Simulation summary

AgAlGeSe4 (space group I-4), Ag_Se[0], 35 atoms per supercell; r2SCAN; mean outward shift of the defect site's first shell of neighbours: -0.352 Å; largest shift of a host atom: 0.755 Å
Sc4RhPd2Au (space group R-3m), Pd_Au[0], 32 atoms per supercell; PBEsol; density of states within about 0.4 eV of the Fermi level: 0.665 states/eV per atom
Mo3VSe8 (space group P-6m2), Cr_Mo (site 2 of 2), substituted fraction x = 1/9; PBEsol+DMFT; largest lasting moment of a d shell in the paramagnet: 0.596 μB; largest instantaneous moment of a d shell: 2.016 μB
ScAuAl (space group P-62c), Pd_Au (next to 6 Al and 3 Sc), substituted fraction x = 1/12; vdW-DF3-opt2 (remark: doubtful: it includes the strain energy of another functional's geometry); substitution energy: -0.49 eV